Computed values

SiCl2 adsorbed on a bare NiSi(010) slab, Pnma convention with the shortest lattice constant along b, non-dissociative adsorption, θ = 0.89 nm⁻²
functional: rev-vdW-DF2
remark: may include a relaxation of the slab itself; the thin slab distorts; the surface is metastable, as it has a lower form; at best metastable, as a reacted form is lower in r2SCAN+rVV10
shortest bond from adsorbate Si to surface Si: 2.33 Å

SiBr2 adsorbed on the Si-terminated (10-11) surface of hexagonal MoSi2
functional: rev-vdW-DF2
remark: some starts fell apart, so it may be short-lived
shortest bond from adsorbate Si to surface Si: 2.42 Å
shortest bond from adsorbate Si to surface Mo: 2.50 Å
longest Br-Si bond length within the adsorbate: 2.29 Å

SiClF2 on the silicon-terminated (021) surface of C49-phase TiSi2 (lattice parameters a < c < b)
functional: rev-vdW-DF2
shortest bond from adsorbate Si to surface Si: 2.33 Å
longest F-Si bond length within the adsorbate: 1.61 Å
Si-Cl bond length within the adsorbate: 2.05 Å